Simulation summary

compound	symmetry	case	functional	remark	result
the reaction MoO2(acac)2* → MoO2(acac)* + acac* on Mo(321) precovered with 16.2 B per nm²	-	1.67 nm² cell, acac: acetylacetonate	RPBE//rev-vdW-DF2	the barrier may be too high, as the path starts above the reactants' lowest state	Ea from the adsorbed reactant 1.65 eV; transition-state energy referenced to the vapor-phase reactant 0.38 eV
sphalerite-type AlN with Mg and Mo occupying 6.25% and 2.08% of the cation sublattice, respectively	-	stress-free, one quasi-random Al44Mg3MoN48 cell	DFT (PBEsol)	not checked against measurements	a-axis lattice constant 4.404 Å
AbBcA BaCcB configuration of double-layer In2S3 (α-In2Se3 structure type, outer cations tetrahedral, inner cations octahedral)	-	under a vertical pressure of 8 GPa, sites lettered from the bottom, anions in capitals	DFT-LDA	not checked against measurements; a layer's own planes slip at some shifts, so it may keep its form only by symmetry	calculated Eg 0.4 eV
gaseous GeCl(OH)	-	name: chloro(hydroxo)germanium	binary-encounter-Bethe (BEB) theory on G0W0 levels//ωB97X-D3(BJ)	not checked against measurements	total EI cross section (100 eV) 8.46 Å²; total EI cross section (200 eV) 6.61 Å²; total EI cross section (500 eV) 3.83 Å²; total EI cross section (1000 eV) 2.31 Å²
monoclinic HfO2	P21/c	C on O's site next to La on Hf's site, charge -2, spin 1/2, on the O site with 4 Hf at a mean 2.20 Å, about C1 symmetry, nucleus: C with 3 Hf at 2.15 to 2.20 Å and 1 La at 2.37 Å, part of the defect and with the most spin	DD-PBE0 on HSE06 geometries	-	carbon-13 contact hyperfine coupling 34.2 MHz; ¹³C anisotropic hyperfine parameter b (A∥ = a + 2b) 59.4 MHz; net unpaired spin inside the atomic Voronoi polyhedron 0.707 electrons
tantalum monoarsenide (TaAs)	I41md	freestanding NW (wire axis ∥ [110], D = 1.62 nm), 58 atoms per repeat, as Ta29As29, 300 K, current along the wire	RPBE on rescaled r²SCAN geometries	not checked against measurements; partly reconstructed from the ideal cut; a lower structure may have been missed	ballistic conductance 3.46 G₀; ballistic conductance per unit cross-sectional area 0.127 ×10¹⁵ S/m²; ballistic conductance per area normalized to the bulk value 2.91; ratio of electrical conductivity to that of the bulk for a common constant relaxation time 0.775
gaseous Si(iBu)Cl3	-	name: trichloro(isobutyl)silane	G0W0@ωB97X-D3(BJ)//ωB97X-D3(BJ)	-	binding energy of occupied level 7, counted from the highest, with levels of like energy grouped 13.1 eV; binding energy of occupied level 8, counted from the highest, with levels of like energy grouped 13.5 eV; binding energy of occupied level 9, counted from the highest, with levels of like energy grouped 14.0 eV; binding energy of occupied level 10, counted from the highest, with levels of like energy grouped 14.4 eV; binding energy of occupied level 11, counted from the highest, with levels of like energy grouped 14.7 eV; binding energy of occupied level 12, counted from the highest, with levels of like energy grouped 15.2 eV
reaction Ni(dmap)2* → Ni(CH3N(CH3)CH2C(CH3)O)(dmap)* + H* on Ni/Si-terminated NiSi(010) (axes b < a < c)	-	dmap: 1-dimethylamino-2-propoxide	rev-vdW-DF2	this method missed its lab check; a much lower path may exist	Ea from the adsorbed reactant 1.45 eV; transition-state energy referenced to the vapor-phase reactant -2.22 eV
In-Ga-Zn oxide (amorphous, 2:3:1 metal atomic ratio)	-	Ga atom (bonded to 4 O; to 5 O without the defect; 2.50 Å from the defect) at an O vacancy (charge +2; the missing O was bonded to 1 In and 2 Ga; nearest metals In at 1.9 Å, Ga at 2.5 Å, Ga at 2.6 Å, Ga at 3.0 Å and Ga at 3.3 Å)	HSE06 on r²SCAN geometries	such values missed their lab check; a learned potential made the glass	⁷¹Ga quadrupolar coupling constant C_Q 18.3 MHz
zinc-blende CdTe	F-43m	F on Te's site, net spin 1 μB at charge 0 and 0 μB at charge -1	hybrid DFT (HSE06)	one charge is never the lowest (negative U); it has rearranged away from the named sites	generalised configuration coordinate offset ΔQ between the 0 and -1 charge states 8.68 amu^½ Å; ΔR_max between charge states 0 and -1 0.48 Å
In-Ga-Zn oxide (amorphous, 1:1:2 metal atomic ratio)	-	H atom (neighbours Zn at 1.77 Å (which has 3 O), In at 1.93 Å (4 O); nearest O at 2.65 and 2.70 Å) at an O vacancy holding one H (charge 0; as H on metal; the missing O was bonded to 2 In and 2 Zn; nearest metals In at 2.0 Å, Zn at 2.1 Å, In at 2.2 Å, Zn at 2.2 Å and Zn at 3.5 Å)	HSE06 on r²SCAN geometries	not checked against measurements; a learned potential made the glass; this form is never the stable one in HSE06	A_iso(¹H) 97 MHz; weakest principal hyperfine coupling to the hydrogen-1 nucleus 91.0 MHz; ¹H hyperfine interaction along the principal axis of second-strongest coupling 93.0 MHz; largest-magnitude principal value of the ¹H hyperfine tensor 107 MHz
bare Ge(100) in the p(2×2) buckled-dimer reconstruction	-	Cl atom (in AlCl2; bonded to Al; one of 2 alike) of the adsorbed product of the step AlCl3 → AlCl2* + Cl*, coverage 0.78 per nm²	HSE06 ΔSCF on r²SCAN+rVV10 geometries	not checked against measurements; the product may have lower forms	Cl 2p3/2 XPS chemical shift referenced to the Cl atom bonded to Al in the free AlCl3 molecule -3.35 eV
AlN(0001) (top-layer Al sites: 75% Al-OH, 25% Al-H2O)	-	etch step *Al + *OH + HCl(g) + H2O(g) → *Al-Cl + H2O(g) + H2O(g) (HCl turning OH into H2O, with H2O as the proton's relay), 1.00 nm² cell	r²SCAN+rVV10	not checked against measurements; a higher saddle may lie on the way; a lower path may exist; other bonds change too; the polar slab has an unscreened field; the saddle covers only a later part of the step; the surface is metastable, as it has a lower form	E_act (measured from the beginning of the reaction pathway) 0.63 eV; transition-state energy relative to the separated reactants -0.92 eV
SiO2(101) (α-cristobalite, 4.9 single silanols/nm²)	-	band of the antisymmetric Si-C stretch of CH3 bonded to Si (mixed with the rock of CH3 bonded to Si; one mode per cell) at the reacting site before the step O-SiMe3* + InMe3 → O-InMe2* + SiMe4 (earlier: SiMe3(NMe2) binds at O-H and loses NMe2 as HNMe2), 1.6 nm² cell	DFT (PBEsol)	-	mean bond distance of the stretching bonds 1.865 Å
zinc-blende InP	F-43m	Be on In's site next to S on P's site, charge 0, C3v symmetry, local vibrational mode: the 6th highest of 6, mostly of atoms other than the defect's Be, in a phonon gap	DFT (r2SCAN)	its lab check passed, but had no case like this	harmonic vibrational frequency 191 cm^-1; ω_harm (³²S → ³⁴S, one atom 2.41 Å from the defect Be) 186 cm^-1
In-Ga-Zn oxide (amorphous, 3:2:1 metal atomic ratio)	-	O atom (of a hydroxyl; neighbours Ga at 1.96 Å (which has 4 O), In at 2.17 Å (6 O); H at 0.973 Å; 0.97 Å from the defect) at interstitial H (charge -1; as a hydroxyl; nearest metals Ga at 2.5 Å, In at 2.6 Å, Zn at 2.6 Å, Zn at 3.0 Å and In at 3.1 Å)	DFT (r2SCAN)	not checked against measurements; a learned potential made the glass; it may ionize in a larger cell; metals trap two of the electrons, and in HSE06 such forms are almost never as stable as charge +1; includes a lasting rearrangement of the glass; without the cell's charged background, about 0.2 eV higher per unit of positive charge; with the core hole its sign may differ	initial-state contribution to the O 1s binding energy shift from the average over O atoms in the defect-free film 1.26 eV; initial-state contribution to the O 1s binding energy shift, referenced to the same atom with no defect present 1.32 eV
amorphous gallium zinc oxide with an atomic Ga:Zn ratio of 1:2	-	Zn atom (bonded to 4 O; 3.74 Å from the defect) at an O vacancy (charge +2; the missing O was bonded to 3 Zn; nearest metals Zn at 1.8 Å, Zn at 1.9 Å, Ga at 3.0 Å, Ga at 3.1 Å and Ga at 3.2 Å)	HSE06 on r²SCAN geometries	such values missed their lab check; a learned potential made the glass; includes a lasting rearrangement of the glass	⁶⁷Zn quadrupole coupling constant (C_Q) 37.3 MHz
diamond (carbon)	-	sulfur-aluminum pair (SC–AlC), charge 0, spin 1/2, about Cs symmetry, nucleus: C with 3 C at 1.48 to 1.55 Å and 1 S at 1.71 Å, 1.71 Å from the atom with the most spin, mean of 2 alike	DD-PBE0 on HSE06 geometries	-	carbon-13 contact hyperfine coupling 150 MHz; ¹³C anisotropic hyperfine parameter b (A∥ = a + 2b) 19.2 MHz; net unpaired spin inside the atomic Voronoi polyhedron 0.176 electrons
4H-SiC	P63mc	Cl on C's site next to Ti on Si's site, 4H polytype, charge +2, spin 1/2, on the quasi-cubic site of C and the quasi-cubic site of Si, about Cs symmetry, nucleus: Si with 4 C at 1.85 to 1.94 Å, 2.67 Å from the atom with the most spin, mean of 2 alike	hybrid DFT (HSE06)	the isotropic part lacks core polarization	eigenvalue of A(²⁹Si) closest to zero -18.0 MHz; median-magnitude eigenvalue of A(²⁹Si) -19.1 MHz; silicon-29 hyperfine interaction along the principal axis of strongest coupling -21.3 MHz
amorphous GeSe network	-	reaction Ge-Se + H2O → Ge-OH + H-Se of one molecule with one Ge-Se bond, mean over 2 typical bonds	r²SCAN+rVV10	barely checked against measurements; a learned potential made the glass; probably about 0.2 eV too low, to judge by coupled cluster on molecules; many such bonds gave no path; at some sites it includes the molecule's move from another atom, where it may react more easily	activation energy Ea from the lowest-energy pre-reaction state at the bond 1.33 eV
hydroxylated bixbyite In2O3(111) surface with a bridging OH density of 3.4 nm⁻²	-	reaction O-H* + Si2Cl6 → O-Si(SiCl3)Cl2* + HCl (first ligand exchange; SiCl3 = trichlorosilyl), 1.78 nm² cell	rev-vdW-DF2//r²SCAN+rVV10	not checked against measurements; a more strongly bound state lies off this path	pre-reaction adsorption energy, negative when bound -1.26 eV
AlHI* → AlH* + I*, Al/Cu-terminated θ-CuAl2(101)	-	-	harmonic transition-state theory on optB88-vdW//rev-vdW-DF2	the same calculation in rev-vdW-DF2 missed its lab check on barriers	log10 of the forward rate constant in s⁻¹ at 200 °C 9.4; log10 of the forward rate constant in s⁻¹ at 300 °C 9.8; log10 of the forward rate constant in s⁻¹ at 400 °C 10.2; log₁₀(k_−1/s⁻¹), reverse step, per site with θ = 1 for each reacting adsorbate, T = 300 °C 9.1
PtAl2	Fm-3m	B trapped at a vacancy of Pt, B next to 8 Al, including the vacancy's formation, B taken from α-rhombohedral B, removed Pt referred to the pure element	PBEsol on rescaled r²SCAN geometries	not checked against measurements	solution energy without ZPE correction 2.58 eV
amorphous Ga-Zn oxide (Ga:Zn = 1:5)	-	O atom (bonded to 4 Zn; 3.24 Å from the defect) at an O vacancy (charge +2; the missing O was bonded to 1 Ga and 3 Zn; nearest metals Zn at 2.2 Å, Zn at 2.4 Å, Zn at 2.8 Å, Ga at 2.9 Å and Ga at 3.1 Å)	HSE06 on r²SCAN geometries	such values missed their lab check; a learned potential made the glass; includes a lasting rearrangement of the glass	electric quadrupole coupling constant C_Q of the O-17 nucleus 2.02 MHz